Calculated properties

* WMo₂O₉ (space group Cmmm, No. 65): PET-OMAD-S (machine-learned potential) (remark: doubtful: the cell and its end members may not have kept one structure) energy of mixing from WO3 and MoO3 in the P6/mmm structure 1.175 meV/atom